Simulation summary

1. monoclinic (P21/c) Hf0.5Zr0.5O2 with Al on 6.25% of the cation sites and compensating vacancies on 1.56% of the O sites, clamped to the polar phase's (001) plane at +1% biaxial strain, in its own lowest orientation, one quasi-random Hf15Zr15Al2O63 cell: r2SCAN+rVV10 cell volume normalized per cation site 34.12 Å³, in-plane film stress, averaged over the two in-plane directions (tensile > 0) -3.5 GPa
2. elementary step CH₂C(CH₂)CHO* + * → CH₂C(CH₂)CO* + H* on Ru(0001): harmonic transition-state theory on RPBE//rev-vdW-DF2 log10 of the forward rate coefficient in s⁻¹ at 200 °C 11.1, log10 of the forward rate coefficient in s⁻¹ at 300 °C 11.5, log10 of the forward rate coefficient in s⁻¹ at 400 °C 11.8, log10 of the reverse reaction rate per site in s⁻¹ at unit coverages and 300 °C 8.5